crystal  system  method  remark  result
dissociation of adsorbed Al(C$_2$H$_5$)$_3$I into Al(C$_2$H$_5$)$_3$* and I* on Al-terminated Al$_3$Ti(110)  -  harmonic transition-state theory on r²SCAN+rVV10//rev-vdW-DF2  the same calculation in rev-vdW-DF2 missed its lab check on barriers; only an estimate, as no saddle converged; a reactant or product has no intact minimum  log10 of the forward rate constant in s⁻¹ (200 °C) 9.0; log10 of the forward rate constant in s⁻¹ (300 °C) 9.8; log10 of the forward rate constant in s⁻¹ (400 °C) 10.3
the reaction N2* → 2 N* on Mo(111)  -  harmonic transition-state theory on RPBE//rev-vdW-DF2  -  log10 of the forward rate constant in s⁻¹ (200 °C) 11.4; log10 of the forward rate constant in s⁻¹ (300 °C) 11.7; log10 of the forward rate constant in s⁻¹ (400 °C) 11.9; log10 of the backward rate constant in s⁻¹ (300 °C, per site at unit coverages) -3.3; log10 of the reaction probability per collision from the gas (300 °C) -1.1
dissociation of adsorbed Ir(C$_2$H$_5$)(CO)$_3$ into adsorbed Ir(C$_2$H$_4$)(CO)$_3$ and H on Ir(111)  -  harmonic transition-state theory on RPBE//rev-vdW-DF2  a ligand is bound by another atom than usual; only an estimate, as no saddle converged; further bonds break past the saddle  log10 of the forward rate constant in s⁻¹ (200 °C) 7.4; log10 of the forward rate constant in s⁻¹ (300 °C) 8.3; log10 of the forward rate constant in s⁻¹ (400 °C) 8.9; log10 of the backward rate constant in s⁻¹ (300 °C, per site at unit coverages) 6.1
the reaction CH3CH(CH3)O* → CH3C(CH3)O* + H* on W(110)  -  harmonic transition-state theory on r²SCAN+rVV10//rev-vdW-DF2  the same calculation in rev-vdW-DF2 missed its lab check on barriers  log10 of the forward rate constant in s⁻¹ (200 °C) 5.6; log10 of the forward rate constant in s⁻¹ (300 °C) 6.9; log10 of the forward rate constant in s⁻¹ (400 °C) 7.8; log10 of the backward rate constant in s⁻¹ (300 °C, per site at unit coverages) 3.7
reaction Ru(C6H6)(chd)* → Ru(cyclo[CCHCHCHCHCH])(chd)* + H* on Ru(0001) precovered with 1.3 C6H6 per nm²  1.59 nm² cell, chd: 1,3-cyclohexadiene  harmonic transition-state theory on rev-vdW-DF2  this method missed its lab check on clean surfaces' barriers; the barrier may be too high, as the path starts above the reactants' lowest state  log10 of the forward rate constant in s⁻¹ (200 °C) 7.4; log10 of the forward rate constant in s⁻¹ (300 °C) 8.4; log10 of the forward rate constant in s⁻¹ (400 °C) 9.1; log10 of the backward rate constant in s⁻¹ (300 °C, per site at unit coverages) -13.6
AlH(CH$_3$)$_2$(ads) → AlH(CH$_3$)(ads) + CH$_3$(ads) on RuAl(100) (Al termination, Ru precoverage 22.3 nm⁻²)  1.07 nm² surface supercell  harmonic transition-state theory on optB88-vdW//rev-vdW-DF2  the same calculation in rev-vdW-DF2 missed its lab check on clean surfaces' barriers; a bond is so stretched that an adsorbate may be little more than its pieces; the program warned about an electronic state; an adsorbed state may be short-lived; it may split as it lands; the barrier may be far too high, as the path may not begin at the reactant's lowest pose; the layer is metastable; may be too fast, as any rise to the separated fragments isn't counted; further bonds break past the saddle  log10 of the forward rate constant in s⁻¹ (200 °C) 9.9; log10 of the forward rate constant in s⁻¹ (300 °C) 10.4; log10 of the forward rate constant in s⁻¹ (400 °C) 10.8
Al(CH$_3$CH(CH$_2$)CH$_3$)Br$_2$* → AlBr$_2$* + CH$_3$CH(CH$_2$)CH$_3$* on Al$_3$Sc(111) (mixed Al/Sc termination)  -  harmonic transition-state theory on RPBE//rev-vdW-DF2  -  log10 of the forward rate constant in s⁻¹ (200 °C) 1.0; log10 of the forward rate constant in s⁻¹ (300 °C) 3.0; log10 of the forward rate constant in s⁻¹ (400 °C) 4.3; log10 of the backward rate constant in s⁻¹ (300 °C, per site at unit coverages) 5.9; log10 of the reaction probability per collision from the gas (300 °C) -8.6
the reaction CHCHC(O)CHCC* + O* → CCHC(O)CHCC* + OH* on Rh(211)  -  harmonic transition-state theory on r²SCAN+rVV10//rev-vdW-DF2  the same calculation in rev-vdW-DF2 missed its lab check on barriers; the slab's lower magnetic state isn't used  log10 of the forward rate constant in s⁻¹ (200 °C, per site at unit coverages) 0.0; log10 of the forward rate constant in s⁻¹ (300 °C, per site at unit coverages) 2.3; log10 of the forward rate constant in s⁻¹ (400 °C, per site at unit coverages) 3.9; log10 of the backward rate constant in s⁻¹ (300 °C, per site at unit coverages) -0.8